Calculations on Ag2BiTeI3 (Amm2) with r2SCAN+rVV10 yield a mass per unit volume of 6.47 g/cc, a formation energy ΔEcp relative to the most competing phases of 34 meV per atom and a crystal binding energy relative to isolated atoms of 2.55 eV per atom. With r²SCAN, we obtain for trigonal CsMo3O8 (#164) a mass per unit volume of 3.88 g/cc, a formation energy ΔEcp relative to the most competing phases of 28 meV per atom and a crystal binding energy relative to isolated atoms of 5.51 eV per atom. Calculations on tetragonal BaRh2P2 (#139) with r2SCAN+rVV10 yield a mass per unit volume of 6.88 g/cc, a formation energy ΔEcp relative to the most competing phases of -93 meV per atom, a crystal binding energy relative to isolated atoms of 5.29 eV per atom and a DOS at EF of 0.62 per eV per atom. Calculations on trigonal Li9Ir4Ga5 (#164) with r²SCAN yield a mass per unit volume of 8.13 g/cc, a crystal binding energy relative to isolated atoms of 3.61 eV per atom and a DOS at EF of 0.31 per eV per atom. Calculations on tetragonal KBaTaS4 (#82) with r²SCAN yield a mass per unit volume of 3.72 g/cc, a formation energy ΔEcp relative to the most competing phases of 121 meV per atom and a crystal binding energy relative to isolated atoms of 4.84 eV per atom. Calculations on tetragonal Co2Ga2Ge (#116) with r²SCAN yield a mass per unit volume of 8.13 g/cc, a formation energy ΔEcp relative to the most competing phases of 112 meV per atom, a crystal binding energy relative to isolated atoms of 3.85 eV per atom and a DOS at EF of 0.10 per eV per atom. With r²SCAN, we obtain for PbCuO2 (Imma) a mass per unit volume of 8.87 g/cc, a formation energy ΔEcp relative to the most competing phases of 32 meV per atom and a crystal binding energy relative to isolated atoms of 4.07 eV per atom. With r²SCAN, we obtain for LaPtAs (P63/mmc) a mass per unit volume of 10.03 g/cc, a formation energy ΔEcp relative to the most competing phases of -60 meV per atom, a crystal binding energy relative to isolated atoms of 5.63 eV per atom and a DOS at EF of 0.20 per eV per atom. With r²SCAN, we obtain for YMnGa (Imma) a mass per unit volume of 6.04 g/cc, a formation energy ΔEcp relative to the most competing phases of 65 meV per atom, a crystal binding energy relative to isolated atoms of 3.85 eV per atom and a DOS at EF of 0.65 per eV per atom. With r²SCAN, we obtain for Rb3Cd2As2F13 (C2/m) a mass per unit volume of 4.32 g/cc, a formation energy ΔEcp relative to the most competing phases of 24 meV per atom and a crystal binding energy relative to isolated atoms of 3.65 eV per atom. Calculations on tetragonal Mn3NiN (#129) with r2SCAN+rVV10 yield a mass per unit volume of 6.96 g/cc, a crystal binding energy relative to isolated atoms of 4.41 eV per atom and a DOS at EF of 0.34 per eV per atom. Calculations on rhombohedral KIn(CN2)2 (#166) with r²SCAN yield a mass per unit volume of 3.35 g/cc, a formation energy ΔEcp relative to the most competing phases of 3 meV per atom and a crystal binding energy relative to isolated atoms of 4.92 eV per atom. With r²SCAN, we obtain for tetragonal BaCrPF (#129) a mass per unit volume of 4.83 g/cc, a formation energy ΔEcp relative to the most competing phases of 1 meV per atom, a crystal binding energy relative to isolated atoms of 4.54 eV per atom and a DOS at EF of 0.29 per eV per atom. With r2SCAN+U, we obtain for orthorhombic ZnVSiO4 (#63) a mass per unit volume of 4.63 g/cc. With r²SCAN, we obtain for Li2GeAs (P-3m1) a mass per unit volume of 3.62 g/cc, a formation energy ΔEcp relative to the most competing phases of 27 meV per atom, a crystal binding energy relative to isolated atoms of 3.01 eV per atom and a DOS at EF of 0.13 per eV per atom. Calculations on SrPa2O6 (I4/mmm) with r²SCAN yield a mass per unit volume of 8.68 g/cc and a crystal binding energy relative to isolated atoms of 7.33 eV per atom.